Computed values

## B1 magnesium monoxide
r2SCAN's bands and phonons, by Fröhlich's formula results
Fröhlich coupling α of the more strongly coupled carrier, with r2SCAN's phonons: 3.9

## Mg3CdSe4 (Pmn21)
HSE06+D3 results
theoretical least direct gap: 3.27 eV
theoretical band gap with spin-orbit coupling: 3.13 eV
density: 4.03 g/cm³
energy above competing phases: 67 meV/atom